an O vacancy with added OH near the interface of SiO2 on Si(001) (model 2) (located in Si, interface 1 at a distance of 0.8 Å) was studied in r2SCAN (remark: one site in one model; one charge is only metastable; a lower structure may be missing; the same calculation in HSE06 missed its lab check), where its E(+1/0) − EV, with EV of Si equals 0.99 eV and its E(+1/-1) − EV, with EV of Si equals 0.84 eV.